First-principles data

Compound	System	Method	Remark	Result
Al(CH$_3$)F$_2$ on Al-terminated Al$_3$Ti(110)	-	rev-vdW-DF2	-	shortest bond from adsorbate Al to surface Ti 2.84 Å; shortest bond from adsorbate Al to surface Al 2.86 Å; shortest bond from adsorbate F to surface Al 1.88 Å; Al-C bond length within the adsorbate 1.96 Å; C-H bond length within the adsorbate 1.10 Å; Al-F bond length within the adsorbate 1.87 Å
dimethylaluminum chloride on clean Ti(0001)	coverage 0.84 per nm², intact	vdW-DF2	at best metastable, as a reacted form is lower in r2SCAN+rVV10	shortest bond from adsorbate Al to surface Ti 2.72 Å
AlBr adsorbed on Al-terminated γ-TiAl(110)	-	rev-vdW-DF2	-	shortest bond from adsorbate Al to surface Ti 2.54 Å; shortest bond from adsorbate Al to surface Al 2.83 Å; Al-Br bond length within the adsorbate 2.28 Å